Calculated properties

Calculations on InBSeF4 (space group F-43m) with SevenNet-l3i5 (machine-learned potential) yield a cell volume per atom of 15.1 Å³/atom.
Calculations on orthorhombic ZnGeN2 (space group Pna21) (+1.5% biaxial strain in the (001) plane) with HSE06@PBE yield a calculated smallest direct gap of 3.041 eV. In the lab, unstrained ZnGeN2 (Pna21) shows a band gap of 3.4 eV (photoluminescence).
With r2SCAN, we obtain for fluorite-type SiO2 (space group Fm-3m) an energy per atom referenced to the C2221 structure of 1345 meV/atom.
With MACE-MPA-0 (machine-learned potential), we obtain for Ge4SnSe5 (space group No. 166) a bulk modulus of 59 GPa.
With PBE, we obtain for In2GaAs3 (indium gallium arsenide) (space group No. 186) (ε_biax = -1% in the (0001) plane) an out-of-plane strain normal to (0001) of 0.459 %.
With mBJ, we obtain for La2PbSnO6 (lanthanum lead tin oxide) (space group No. 148) an average electron effective mass of 0.81 m0.
With MACE-MPA-0+D3(BJ) (machine-learned potential), we obtain for BaCaTi2O6 (barium calcium titanium oxide) (space group No. 44) (ε_biax = +2% in the (001) plane) an E(ε) − E(0) of 10.45 meV/atom and a ⟨σ∥⟩ (tension positive) of 6.608 GPa.
With PET-OMAD-S (machine-learned potential), we obtain for intermetallic LaPt5 (space group No. 191) (uniaxial [1-100] strain of -1.6%) an E(ε) − E(0) of 2.523 meV/atom and an axial stress under uniaxial loading (tensile positive) of -2.860 GPa.